DFT results

Zr3Ta3Ga4 [Amm2, #38], +1.6% biaxial strain in the (001) plane by PBE => mean atomic volume 18.6 Å³ per atom